Calculated properties

formula; symmetry; case; theory; remark; result
amorphous In-Ga-Zn oxide (In:Ga:Zn = 2:1:3); -; O atom (neighbours Zn at 1.94 Å (which has 4 O), In at 2.10 Å (6 O), In at 2.13 Å (6 O), In at 2.32 Å (6 O)), defect-free, quenched sample 1, 1 eV broadening, energy scale calibrated to ZnO's measured peak; LAK with a full core hole on r2SCAN geometries; "such values missed their lab check; a learned potential made the glass"; "leading-edge position of the O K-edge XAS at σ_abs = 0.25 Mb 531.98 eV; normalized first moment of the O K-edge XAS spectrum over 528–548 eV 538.47 eV; photon energy of the 1st of 3 absorption maxima at the oxygen K edge 533.5 eV; absorption peak position E_peak at the O K edge (peak 2 of 3) 539.2 eV; O K-edge XANES peak position (peak 3 of 3) 544.8 eV"
amorphous mixed oxide of indium, gallium and zinc in the atomic proportions 3:1:2; -; "In atom (bonded to 5 O; 3.25 Å from the defect) at an O vacancy holding two H (charge +2; as one H on metal and a hydroxyl; the missing O was bonded to 1 In and 2 Zn; nearest metals Zn at 1.9 Å, Zn at 2.0 Å, In at 2.1 Å, In at 3.3 Å and Ga at 3.4 Å)"; LAK on r2SCAN geometries; "such values missed their lab check, which had only other elements; a learned potential made the glass"; ¹¹⁵In nuclear quadrupole coupling constant (C_Q) -180 MHz
clean m-ZrO₂(001); -; "C atom (in C5H7O2; bonded to O and 2 C; one of 2 alike) of reacted acetylacetone (enol) (split into C5H7O2 (on Zr) and H (on O)), at a coverage of 0.93/nm²"; r2SCAN ΔSCF on r2SCAN+rVV10 geometries; "not checked against measurements; the surface is metastable, as it has a lower form; other products may be lower"; initial-state part of the C 1s shift (relative to C bonded to O and 2 C in gaseous Hacac, C-O 1.25 Å, C-C 1.43 to 1.50 Å) 1.56 eV
gas-phase proton-transfer ligand exchange between Si(CH₃)₃(N(CH₃)₂) and PH₃ forming CH₃Si(CH₃)₂PH₂ + HN(CH₃)₂; -; -; PBE0-D3(BJ)//ωB97X-D3(BJ); -; 298 K reaction enthalpy 26.1 kJ mol⁻¹
orthorhombic antipolar ZrO₂ (space group No. 61, Pbca) containing titanium on 12.5% of its cation sites; -; epitaxial constraint: polar phase (001), biaxial strain -2%, orientation of lowest energy for this phase, 1 SQS, Zr₂₈Ti₄O₆₄; GGA-PBEsol; not checked against measurements; "shortest pseudocubic lattice parameter 4.907 Å; intermediate pseudocubic lattice constant 5.136 Å; longest cell edge in the pseudocubic setting 5.212 Å"
alpha-aluminum oxide; -; gallium–carbon complex (Ga_Al–C_O), charge +3, spin 1/2, about C1 symmetry, nucleus: Al with 5 O at 1.76 to 2.08 Å and 1 C at 2.16 Å, 2.16 Å from the atom with the most spin; HSE; the isotropic part lacks core polarization; "smallest-magnitude principal value of the ²⁷Al hyperfine tensor 24.2 MHz; ²⁷Al principal hyperfine constant Aii (middle in magnitude) 24.8 MHz; largest-magnitude principal component of A(²⁷Al) 40.0 MHz"
a shorted capacitor of tetragonal (P4mm) PbTiO3 (001) between RuO2-ended SrRuO3(001) electrodes; -; 17 cation planes thick, ending in PbO, cubic perovskite SrRuO3 strained to fit the film, abrupt single-domain model, with La in place of all the outermost cations at its top interface, polarized away from the top interface, reached by spontaneous reversal from the opposite polarity; r2SCAN+rVV10; "not checked against measurements; sensitive to spin; carriers spilled into the film in r2SCAN+rVV10, so barriers and fields reflect a pinned band edge, not the interface"; D-field in the middle of the film 77.2 μC cm⁻²
cubic calcium fluoride; -; vacancy–sodium complex (V_F–Na_Ca), most favourable atomic arrangement for each defect charge; DD-r2SCAN; not checked against measurements; "lowest eigenvalue of the elastic dipole tensor in charge state 0 (positive for lattice expansion) -0.7 eV; P2 (q = 0), elastic dipole tensor eigenvalue with P1 ≤ P2 ≤ P3 (positive for expansion) -0.1 eV; largest principal value of the elastic dipole tensor in charge state 0 (positive for lattice expansion) -0.1 eV"
Ru(cymene)(chd)* → Ru(cyclo[C(CH(CH₂)(CH₃))CHCHC(CH₃)CHCH])(chd)* + H* on Ru(101̄5) with 5.9 NH/nm² preadsorbed; -; 1.69 nm² cell, chd: 1,3-cyclohexadiene, cymene: p-cymene; harmonic transition-state theory on optB88-vdW//rev-vdW-DF2; "the same calculation in rev-vdW-DF2 missed its lab check on clean surfaces' barriers; the layer rearranges into a higher form than its reference, and a lower one may exist; the search may have missed a lower arrangement of the layer; a lower path, on which other bonds change too, may exist; may be too fast, as any rise to the separated fragments isn't counted"; log10 of the reactive sticking coefficient at 300 °C, neglecting site blocking by the layer 0.0
β-Si₃N₄(0001) with 6.0 × 10¹⁴ F/cm² and 6.0 × 10¹⁴ NH/cm²; -; "etch step (*N)2SiF2 + CF4(g) → (*N)SiF3 + *N(CF3) (CF4 breaking the Si-N back bond; once the site has reacted with 1 HF; the site also has a dative bond to *NH2), supercell cross-section 1.50 nm²"; HSE06-D3(BJ)//r2SCAN+rVV10; not checked against measurements; "binding energy of the reactant to the surface (negative if bound) -0.14 eV; energy of the product state with respect to the non-interacting reactants 0.43 eV"
bilayer of GaSe-type GaInTe2 (Te-In-Ga-Te from the bottom) on GaSe-type GaInTe2 (Te-Ga-In-Te from the bottom) in AbbA BccB stacking; -; stacking listed bottom to top, anions in uppercase; DFT-LDA; not checked against measurements; "vertical separation between the closest atomic planes of neighboring layers 3.145 Å; electrostatic potential step Δφ across the slab (vacuum above minus below) -43.3 mV; interlayer shear mode of rigid layers 13.6 cm^-1; LB mode frequency (rigid-layer approximation) 22.5 cm^-1; site-averaged interlayer electrostatic potential difference φ_upper − φ_lower -46.7 mV"
trinickel aluminide; Pm3̄m; diffusion of interstitial sulfur; r2SCAN + harmonic transition-state theory; "not checked against measurements; run without spin, though r2SCAN would give the crystal moments; most of the impurity would be trapped at vacancies, so a measured diffusivity would be lower"; "log10 of the diffusion coefficient in m²/s at 100 °C -28.8; log10 of the diffusion coefficient in m²/s at 400 °C -18.2; log10 of the diffusion coefficient in m²/s at 800 °C -13.3; apparent activation energy of the diffusion coefficient at 400 °C 1.76 eV; log10 of the diffusion pre-exponential factor D0 (m²/s) at 400 °C -5.1"
SiO₂(101) (α-cristobalite, single SiOH: 4.9 nm⁻²); -; "O atom (in C7H9MgO3; bonded to 2 O) of the adsorbed product of the step O-Mg(EtCp)* + O3 → O-Mg(EtCpO3)* (earlier: Mg(EtCp)2 binds at O-H and loses EtCp as EtCpH), at a coverage of 0.61/nm²"; HSE06 ΔSCF on r2SCAN+rVV10 geometries; "its lab check passed, but had no case like this; the product may have lower forms; less sure, as electrons probably drifted into a level that the hole pulls down"; "BE(O 1s) relative to E_vac of the surface prior to adsorption (single-line experimental calibration) 539.17 eV; O 1s chemical shift referenced to the substrate's own O 1s line 1.22 eV"
Pb monomer on Os(0001); -; -; GGA-PBEsol; the same calculation in r2SCAN+rVV10 missed its lab check on metal adatoms; adsorption energy relative to the free atom (negative = bound) -4.564 eV
amorphous mixed oxide of indium, gallium and zinc in the atomic proportions 1:4:1; -; O atom (neighbours Ga at 1.81 Å (which has 4 O), Zn at 1.94 Å (4 O), In at 2.01 Å (5 O)), quenched structure 3, no defects, broadening of 1 eV, energy axis shifted so the ZnO peak matches experiment; r2SCAN with a full core hole; "not checked against measurements; a learned potential made the glass"; "O K-edge absorption cross section at the 1st of 2 peaks 0.90 Mb; σ_peak (O K-edge, 2nd of 2 peaks) 0.82 Mb"
H-covered Si(111) with one H adsorbed on each first-layer Si atom; -; recoil ejection of H from the surface, θ = 25° from the outward normal, φ random over open azimuths, highest atom H bound to the surface by 1 H-Si bond, 1.15 nm² cell, T = 0 K; r2SCAN molecular dynamics; "this method missed its lab check on differences between elements' cohesive energies; from the kinematics of one elastic head-on hit from behind, so not a sputtering threshold"; "E_min for He ions to deliver the threshold recoil 5.73 eV; E_min for Ne ions to deliver the threshold recoil 20.3 eV; E_min for Ar ions to deliver the threshold recoil 38.4 eV; E_min for Kr ions to deliver the threshold recoil 78.5 eV; E_min for Xe ions to deliver the threshold recoil 122 eV; minimum incident electron energy to transfer the threshold recoil energy 1.69 keV"